DFT results

- CHCCHC(a) → CHCCH(a) + C(a) on the iridium (111) surface: r2SCAN+rVV10//rev-vdW-DF2 (remark: the same calculation in rev-vdW-DF2 missed its lab check) activation energy from the adsorbed reactant 1.70 eV
- clean (0001) facet of Ru, reaction HfI4 → HfI4* (between the inhibitors) at a full inhibitor layer of ethanol (bound by EtOH → C2H5O* + ½ H2; 5.7 per nm²), less one molecule per cell,, 1.57 nm² slab cell, gas phase at 10 Pa: transition-state theory on rev-vdW-DF2//r2SCAN+rVV10 (remark: not checked against measurements; from a constrained structure, not a true saddle; the inhibitors move aside, over an unknown barrier; the top may be a constrained point on the way into the layer; with estimated vibrations) base-10 logarithm of the per-site net rate in s⁻¹ at 150 °C, assuming no competing reactions 1.0, base-10 logarithm of the per-site net rate in s⁻¹ at 250 °C, assuming no competing reactions 0.4, base-10 logarithm of the per-site net rate in s⁻¹ at 350 °C, assuming no competing reactions 0.0
- gas-phase dissociative ionization e⁻ + FeCpH(CO) → FeCp(CO) + H⁺ + 2 e⁻: r2SCAN-D4//ωB97X-D3(BJ) (remark: not checked against measurements) thermochemical threshold at 0 K 15.99 eV
- aqueous conversion of [Y(C6H5O7)(H2O)5] (dodecahedral, singlet, ligand bound by 1 alcohol OH and 2 carboxyl O, protonated at coordinated alcohol O) to [Y(C6H5O7)(H2O)6] (capped square antiprismatic, singlet, ligand bound by 1 alcohol OH and 2 carboxyl O, protonated at coordinated alcohol O), balanced by liquid water; ligand, in any protonation state: citrate: PBE0-D3(BJ)/SMD//B3LYP-D4 with no outer waters (remark: not checked against measurements) standard ΔG at 25 °C 20.3 kJ/mol
- a-InGaZnO4 (cooling rate 3 K/ps), In atom (with a share of the trapped electrons; neighbours O at 2.18, 2.24, 2.40, 2.44 and 2.44 Å; nearest metal Ga at 2.64 Å; 4.46 Å from the defect) at interstitial H (charge -1; as a hydroxyl; nearest metals Ga at 2.4 Å, Zn at 2.6 Å, Ga at 2.6 Å, In at 2.7 Å and In at 2.9 Å): r2SCAN ΔSCF (remark: not checked against measurements; a learned potential made the glass; metals trap two of the electrons, and in HSE06 such forms are almost never as stable as charge +1; includes a lasting rearrangement of the glass; without the cell's charged background, about 0.2 eV higher per unit of positive charge) In 3d XPS binding energy shift vs. the mean over In atoms in the defect-free film -0.05 eV
- aqueous Al-O scission with H2O2 as the etching species (no O-O cleavage, AlF2(H2O)-OAl(OH)2(H2O) cluster for Al2O3), extra explicit waters: 3, etchant: 1 M, path: new group binds to the metal first: PBE0-D3(BJ)/SMD//B3LYP-D4 (remark: this method missed its lab check; the metal has fewer neighbors than in many solids, so may react far more easily than its film; the metal may hold too few waters; ωB97M-V's barriers on metals are below measured ones; forms with a further bridge, which can be much lower, were left out) Gibbs free energy barrier at 25 °C (largest rise from the reactants or any preceding minimum) 48.5 kJ/mol, common logarithm of the transition-state theory (TST) rate per bond per second in 1 molar etchant at 25 °C 4.3
- monoclinic (P21/c) Hf0.5Zr0.5O2 with Eu on 6.25% of the cation sites and compensating vacancies on 1.56% of the O sites, stress-free, one quasi-random Hf15Zr15Eu2O63 cell: r2SCAN+rVV10 average Born effective charge of Eu 4.00 e, average Born effective charge of Hf 5.18 e, average Born effective charge of Zr 5.20 e, average Born effective charge of O -2.60 e
- gaseous Ru(NH2)⁻, triplet, anion of: amidoruthenium: ωB97X-D3(BJ) (remark: a ground state's spin is unsure) Ru partial atomic charge (Hirshfeld) -0.62 e, amido ligand charge (Hirshfeld) -0.38 e, Ru Hirshfeld spin population 1.91, Hirshfeld spin density on the amido ligand 0.09
- gaseous ClF5, name: chlorine pentafluoride: binary-encounter-Bethe (BEB) theory on Hartree-Fock orbitals with an ωB97M-V threshold (remark: not checked against measurements) total ionization cross section at an incident electron energy of 15 eV 0.0657 Å², total ionization cross section at an incident electron energy of 20 eV 0.413 Å², total ionization cross section at an incident electron energy of 30 eV 2.36 Å², total ionization cross section at an incident electron energy of 50 eV 5.02 Å², total ionization cross section at an incident electron energy of 70 eV 6.33 Å², total ionization cross section at an incident electron energy of 100 eV 7.07 Å²
- amorphous mixed oxide of indium, gallium and zinc in the atomic proportions 1:3:2, O atom (neighbours Ga at 1.85 Å (which has 4 O), Ga at 1.86 Å (4 O), In at 2.30 Å (6 O); 2.38 Å from the defect) at an O vacancy (charge 0; the missing O was bonded to 1 In and 3 Ga; nearest metals Ga at 1.4 Å, Ga at 1.5 Å, Ga at 2.4 Å, In at 2.4 Å and Ga at 3.2 Å), broadened by 1 eV, energy scale aligned to the experimental peak of ZnO: r2SCAN with a full core hole (remark: such values missed their lab check; a learned potential made the glass) rising-edge energy at 0.25 Mb in the O K-edge absorption spectrum 532.35 eV, intensity-weighted mean energy of the O K-edge absorption (528–548 eV) 538.27 eV, O K-edge XANES peak energy (peak 1 of 4) 533.7 eV, photon energy of O K-edge absorption peak 2 of 4 535.8 eV, oxygen K-edge NEXAFS peak position (3rd peak out of 4) 538.1 eV, energy position of peak 4 of 4 in the O K-edge X-ray absorption near-edge structure 545.5 eV
- amorphous In-Ga-Zn oxide (In:Ga:Zn = 2:1:1), Zn atom (neighbours O at 1.95, 1.99, 2.03 and 2.46 Å; H at 1.70 Å; nearest metal Zn at 2.92 Å; 1.7 Å from the defect) at an O vacancy holding one H (charge +1; as H on metal; the missing O was bonded to 1 In, 1 Ga and 2 Zn; nearest metals In at 1.9 Å, Zn at 2.0 Å, Zn at 2.1 Å, Ga at 2.2 Å and Ga at 3.6 Å): LAK ΔSCF on r2SCAN geometries (remark: not checked against measurements; a learned potential made the glass; without the cell's charged background, about 0.2 eV higher per unit of positive charge) Zn 2p XPS binding energy shift vs. the mean over Zn atoms in the defect-free film 0.20 eV
- substitutional Cl on the O site in amorphous In-Zn-O (In:Zn = 1:5), EF = EC, relative to ½Cl2 and ½O2, O site bonded in the pristine host to Zn at 1.96, 1.98 and 2.00 Å and In at 2.23 Å: HSE06 (relaxed in HSE06) (remark: a learned potential made the glass; not checked against measurements; one site in one model; includes a lasting rearrangement of the glass) E^f (q = -1) 4.61 eV
- gaseous Si(vinyl)4, name: tetravinylsilane: ωB97M-V without VV10//ωB97X-D3(BJ) μ_tot 0.26 D
- amorphous SiO2 with 4.1×10¹⁴ OH/cm², reaction O-H* + Ru(acac)2(CO)2 → O-Ru(acac)(CO)2* + Hacac (Ru(acac)2(CO)2 = bis(acetylacetonato)dicarbonylruthenium) at a full inhibitor layer of acetic acid (bound by AcOH + OH* → C2H3O2* + H2O; 3.4 per nm²), A = 1.45 nm² per cell: ωB97M-V//r2SCAN+rVV10 (remark: not checked against measurements; from a constrained structure, not a true saddle; one patch of a glass that a learned potential made; other bonds change too; the slab has a lower form) ΔE‡ relative to the separated reactants 1.06 eV, inhibitor-induced shift in transition-state energy (inhibited minus uninhibited surface, each at its best site) 1.29 eV
- wurtzite AlN, Pd substituting for Al (PdAl), neutral defect with 3 unpaired electrons, directionally averaged: PBEsol (partly with r2SCAN force constants) + T-matrix and Boltzmann transport (remark: the same calculation in r2SCAN missed its lab check; leaves out scattering by the defect's spin or reorientation) defect concentration at which κ_latt(300 K) is 10% below its defect-free value 2.4e+18 cm^-3, defect concentration at which κ_latt(300 K) is 50% below its defect-free value 5.4e+19 cm^-3
- Si(100)-(2×1), with one H on each dimer atom, reaction Ru(tmm)(CO)3 → Ru(tmm)(CO)2* + CO (Ru(tmm)(CO)3 = tricarbonyl(trimethylenemethane)ruthenium), 1.18 nm² cell: r2SCAN+rVV10 (remark: this method missed its lab check on barriers) ΔE‡ (from the adsorbed state) 1.74 eV, ΔE‡ relative to the separated reactants 1.34 eV
- amorphous mixed oxide of indium, gallium and zinc in the atomic proportions 3:2:1, O atom (of a hydroxyl; neighbours Ga at 1.87 Å (which has 4 O), In at 2.07 Å (6 O); H at 1.019 Å; 1.02 Å from the defect) at interstitial H (charge +1; as a hydroxyl; nearest metals Ga at 2.4 Å, In at 2.6 Å, In at 2.9 Å, In at 2.9 Å and In at 3.1 Å): HSE06 on r2SCAN geometries (remark: such values missed their lab check; a learned potential made the glass; includes a lasting rearrangement of the glass) ¹⁷O NMR quadrupolar coupling parameter C_Q 5.45 MHz, asymmetry ηQ of the quadrupole coupling tensor 0.50
- BF3/m-HfO2(-111) adsorption system, fluorinated surface with 18.3 fluorine atoms/nm², molecular adsorbate, areal density 0.76 nm⁻²: r2SCAN+rVV10 (remark: the surface is metastable, as it has a lower form; a bond of the surface opens) shortest adsorbate–surface F–Hf distance 2.20 Å, shortest adsorbate–surface B–F distance 1.57 Å, largest change in boron-fluorine bond length on adsorption 0.156 Å
- β-Si3N4(0001) with 6.0 OH and 6.0 NH per nm², carrying the product of Ru(dmbd)(CO)3 → Ru(dmbd)(CO)2* + CO, reaction Ru(dmbd)(CO)2* + H2 → Ru(dmbd)(CO)2(H2) (which leaves the surface), 1.50 nm² slab cell, gas phase at 10 Pa: transition-state theory on r2SCAN+rVV10 (remark: not checked against measurements; the slab has a lower form) Arrhenius activation energy of the gaseous product's desorption step, 250 °C 0.50 eV, log10 of the prefactor of desorption of the gaseous product in s⁻¹ at 250 °C 17.4, base-10 logarithm of the product desorption rate constant in s⁻¹ at 250 °C 12.6
- amorphous mixed oxide of indium, gallium and zinc in the atomic proportions 2:3:1, Ga atom (bonded to 4 O; 3.52 Å from the defect) at an O vacancy (charge +2; the missing O was bonded to 1 In and 2 Ga; nearest metals Ga at 2.2 Å, In at 2.3 Å, Ga at 2.4 Å, Ga at 3.4 Å and Zn at 3.5 Å): r2SCAN meta-GGA (remark: such values missed their lab check; a learned potential made the glass) ⁷¹Ga quadrupolar coupling constant C_Q 9.2 MHz, asymmetry ηQ of the quadrupole coupling tensor 0.25
- gas-phase dissociation InCl2(OEt) → InCl2 + OEt: ωB97M-V//ωB97X-D3(BJ) (remark: not checked against measurements; a structure keeps a stray imaginary mode) BDE at 0 K 2.86 eV
- an O vacancy with added S near the interface of amorphous HfO2 on amorphous In3GaZn2O8, 0.5 Å into the amorphous In3GaZn2O8 from interface 1: HISS (remark: one site in one model; includes a wider rearrangement of the stack; the same calculation in HSE06 missed its lab check) trap energy ET − EV for the +4/0 transition, with respect to the a-In3GaZn2O8 valence band 1.92 eV
- Ga2NiSc (Cmcm), r²SCAN meta-GGA geometry, axes labelled b, c, a from longest to shortest: r2SCAN + spin-orbit coupling + Boltzmann transport with a constant relaxation time (remark: the same calculation in r2SCAN missed its lab check on Hall coefficients for a constant mean free path) ordinary Hall coefficient R0 at 295 K in a weak field parallel to a (negative for electron-like carriers) 0.437 ×10⁻¹⁰ m³/C, ordinary Hall coefficient R0 at 295 K in a weak field parallel to b (negative for electron-like carriers) 4.94 ×10⁻¹⁰ m³/C, initial slope dρ_H/dB of the ordinary Hall resistivity at 295 K for B ∥ c (negative if electron-like) 3.45 ×10⁻¹⁰ m³/C, orientationally averaged weak-field ordinary Hall coefficient at 295 K 2.94 ×10⁻¹⁰ m³/C
- heavily germanium-doped GaAs (F-43m, 1.4×10²¹ dopant atoms/cm³ on 6.25% of the gallium sites), periodic dopants in the neutral charge state, lattice vectors of the r2SCAN-relaxed undoped host, spin-orbit effects omitted: r2SCAN meta-GGA (remark: not checked against measurements) no. of mobile electrons per dopant atom 1
- gaseous ZrF(OH)⁻, doublet, anion of: fluoro(hydroxo)zirconium: ωB97X-D3(BJ) ω_harm (mode 1 of 6, numbered by increasing wavenumber) 42 1/cm, ω_harm (mode 2 of 6, numbered by increasing wavenumber) 303 1/cm, ω_harm (mode 3 of 6, numbered by increasing wavenumber) 318 1/cm, ω_harm (mode 4 of 6, numbered by increasing wavenumber) 545 1/cm, ω_harm (mode 5 of 6, numbered by increasing wavenumber) 610 1/cm, ω_harm (mode 6 of 6, numbered by increasing wavenumber) 4037 1/cm
- wurtzite GaN, vanadium substituting for Ga: HSE06 hybrid DFT (remark: a further charge may be stable; this method missed its lab check) q_max (stable charge states) 2 e, lowest value of q among the stable charge states 0.00 e
- gaseous WMe, name: methyltungsten: ωB97M-V//ωB97X-D3(BJ) ground-state spin multiplicity (2S + 1) 6
- free pair of neutral hydrogen and fluorine atoms, energies in the center-of-mass system, collision at zero impact parameter, lowest state found: scalar-relativistic Hartree-Fock (remark: not checked against measurements) minimum approach distance at an energy of 1 eV 0.632 Å, minimum approach distance at an energy of 3 eV 0.600 Å, minimum approach distance at an energy of 10 eV 0.529 Å, minimum approach distance at an energy of 30 eV 0.4278 Å, minimum approach distance at an energy of 100 eV 0.296 Å, minimum approach distance at an energy of 300 eV 0.179 Å
- atomic H adsorbed on Mo(110) precovered with 14.3 Si per nm², 1.75 nm² cell: rev-vdW-DF2 (remark: this method missed its lab check on clean surfaces; the surface itself rearranges; the clean surface's cell may differ in width) adsorption energy relative to that on the clean surface (positive = destabilized) 0.27 eV
- ordered Hf0.5Zr0.5O2 (Pc), Rh substituting for Hf (RhHf), atomically ordered alloy, global-minimum geometry for each charge state q: DD-r2SCAN (remark: the supercell may bias an open shell's anisotropy; not checked against measurements) biaxial strain coefficient of the formation energy, (001) plane, tensile strain positive, charge state q = 0 11 meV/%, strain derivative of the defect formation energy under uniaxial tension along [100], charge state 0 -22 meV/%
- free pair of neutral nitrogen and tungsten atoms, lowest electronic state found, relative to the separated-atom limit: scalar-relativistic MP2 (remark: not checked against measurements; lacks spin-orbit coupling, which matters here) interatomic potential energy U(r) at r = 1.4 Å -3.793 eV, interatomic potential energy U(r) at r = 1.5 Å -5.868 eV
- nitrogen diffusion from below toward the θ-CuAl2(001) surface with Al termination, N coverage 9.6 atoms/nm² (7 per cell), most weakly bound atom moving from its most stable subsurface site (depth ≤ 2.15 Å) to its most stable surface site, the rest staying adsorbed: RPBE + harmonic transition-state theory on rescaled rev-vdW-DF2 geometries and vibrations (remark: not checked against measurements; the layer reconstructs the surface, and other reconstructions may be lower; a whole plane shifted sideways, so it may depend on the slab's size; metastable, as a structure with another adatom moved lies lower; a lower route may have been missed) log10 k (k in s⁻¹) at 200 °C 3.3, log10 k (k in s⁻¹) at 300 °C 5.0, log10 k (k in s⁻¹) at 400 °C 6.2